Simulation summary

Si at the (10-12)[1-210] symmetric tilt boundary in hexagonal close-packed Ru (substituted for Ru, areal solute concentration 5.84 atoms/nm²) was studied in r2SCAN + Landauer transport (remark: this method missed its lab check on pure metals' clean boundaries; may not be converged), where its specific resistance added to the clean boundary's equals 0.022 fΩ m², its specific resistance equals 0.566 fΩ m², its mean electron reflection probability equals 49.7 % and its Landauer conductance per area equals 0.8773 ×10¹⁵ S/m².

Within LAK + Landauer transport, H at the Σ = 5 (310)[001] symmetric tilt grain boundary in bcc Mo (interstitial impurity, 1.27 impurity atoms per nm²) (remark: the same calculation in r2SCAN missed its lab check on pure metals' clean boundaries) is found to have a specific resistance added to the clean boundary's of 0.027 fΩ m², a specific resistance of 0.730 fΩ m², a mean electron reflection probability of 46.3 % and a Landauer conductance per area of 0.6351 ×10¹⁵ S/m².

O segregated to the Σ3 (111)[1-10] symmetric tilt GB in body-centred cubic W (interstitial impurity, 5.75 impurity atoms per nm²) was studied in PBEsol + Landauer transport (remark: the same calculation in r2SCAN missed its lab check on pure metals' clean boundaries; the functionals differ widely on the added resistance; may not be converged), where its specific resistance added to the clean boundary's equals -0.19 fΩ m², its specific resistance equals 1.22 fΩ m², its mean electron reflection probability equals 53.2 % and its Landauer conductance per area equals 0.4352 ×10¹⁵ S/m².

the fcc Rh Σ3(111)[1-10] symmetric tilt GB (coherent twin) with B solute (interstitial impurity, 3.2 impurity atoms per nm²) was studied in r2SCAN + Landauer transport (remark: this method missed its lab check on pure metals' clean boundaries; the solute hardly binds there; the solute's site lies off the boundary plane; may not be converged), where its specific resistance added to the clean boundary's equals 0.0723 fΩ m², its specific resistance equals 0.146 fΩ m², its mean electron reflection probability equals 24.4 % and its Landauer conductance per area equals 1.673 ×10¹⁵ S/m².

Within r2SCAN + Landauer transport, Si at the Σ3 (112)[1-10] symmetric tilt grain boundary in fcc Cu (substituting for Cu, 6.39 solute atoms per nm²) (remark: this method missed its lab check on pure metals' clean boundaries; may not be converged) is found to have a specific resistance added to the clean boundary's of 0.314 fΩ m², a specific resistance of 0.419 fΩ m², a mean electron reflection probability of 32.1 % and a Landauer conductance per area of 0.7654 ×10¹⁵ S/m².

Within PBEsol + Landauer transport, tantalum at the Σ5 [001](210) symmetrical tilt grain boundary in fcc iridium (substituted for Ir, areal solute concentration 1.21 atoms/nm²) (remark: the same calculation in r2SCAN missed its lab check on pure metals' clean boundaries; may not be converged) is found to have a specific resistance added to the clean boundary's of 0.073 fΩ m², a specific resistance of 0.521 fΩ m², a mean electron reflection probability of 51.8 % and a Landauer conductance per area of 0.9951 ×10¹⁵ S/m².

Cl-for-Si substitution at the (101) twin boundary of MnP-structure NiSi (1.98 solutes per nm² of boundary) was studied in PBEsol + Landauer transport (remark: the same calculation in r2SCAN missed its lab check on pure metals' clean boundaries; a lower structure may exist; the solute changed the boundary's structure; may not be converged), where its specific resistance added to the clean boundary's equals 0.7 fΩ m², its specific resistance equals 2.31 fΩ m², its mean electron reflection probability equals 59.3 % and its Landauer conductance per area equals 0.2573 ×10¹⁵ S/m².

Cu substituting for Al at the Σ3 (111)[1-10] symmetric tilt grain boundary in CsCl-type NiAl (3.52 solutes per nm² of boundary) was studied in LAK + Landauer transport (remark: the same calculation in r2SCAN missed its lab check on pure metals' clean boundaries; the solute hardly binds there; the solute's site lies off the boundary plane; may not be converged), where its specific resistance added to the clean boundary's equals 0.213 fΩ m², its specific resistance equals 0.931 fΩ m², its mean electron reflection probability equals 50.1 % and its Landauer conductance per area equals 0.5383 ×10¹⁵ S/m².

Within LAK + Landauer transport, O_i at the Σ5(210)[001] STGB in L1_2 Al3Sc (2.68 solutes per nm² of boundary) (remark: the same calculation in r2SCAN missed its lab check on pure metals' clean boundaries; may not be converged) is found to have a specific resistance added to the clean boundary's of 0.62 fΩ m², a specific resistance of 2.18 fΩ m², a mean electron reflection probability of 55.6 % and a Landauer conductance per area of 0.2548 ×10¹⁵ S/m².

interstitial B at the Σ5 (310)[001] symmetric tilt grain boundary in fluorite CoSi2 (1.12 solutes per nm² of boundary) was studied in LAK + Landauer transport (remark: the same calculation in r2SCAN missed its lab check on pure metals' clean boundaries; a lower structure may exist; may not be converged), where its specific resistance added to the clean boundary's equals 0.51 fΩ m², its specific resistance equals 2.98 fΩ m², its mean electron reflection probability equals 70.1 % and its Landauer conductance per area equals 0.2350 ×10¹⁵ S/m².

Within PBEsol + Landauer transport, copper incorporated on ruthenium sites at the Σ9 symmetric tilt GB (plane (221), rotation axis [1-10]) in CsCl-type RuAl (3.75 solutes per nm² of boundary) (remark: the same calculation in r2SCAN missed its lab check on pure metals' clean boundaries; may not be converged) is found to have a specific resistance added to the clean boundary's of 0.552 fΩ m², a specific resistance of 1.37 fΩ m², a mean electron reflection probability of 65.4 % and a Landauer conductance per area of 0.4768 ×10¹⁵ S/m².

Within r2SCAN + Landauer transport, H at the asymmetric 31° grain boundary (-5 -3 4)/(-3 2 1) in θ-CuAl2 (lowest-energy solute arrangement identified, 3.63 per nm²) (remark: this method missed its lab check on pure metals' clean boundaries) is found to have a specific resistance added to the clean boundary's of 0.184 fΩ m², a specific resistance of 1.18 fΩ m², a mean electron reflection probability (incident from the (-5 -3 4) grain) of 53.6 %, a mean electron reflection probability (incident from the (-3 2 1) grain) of 52.1 % and a Landauer conductance per area of 0.4465 ×10¹⁵ S/m².

Sn substituting for Mo at the (112)[1-10] symmetric tilt grain boundary in C11b MoSi2 (1.22 solute atoms per nm²) was studied in PBEsol + Landauer transport (remark: the same calculation in r2SCAN missed its lab check on pure metals' clean boundaries; may not be converged; sensitive to the cell, as the crystal has few channels), where its specific resistance added to the clean boundary's equals -4.7 fΩ m², its specific resistance equals 8.97 fΩ m², its mean electron reflection probability equals 56.4 % and its Landauer conductance per area equals 0.06292 ×10¹⁵ S/m².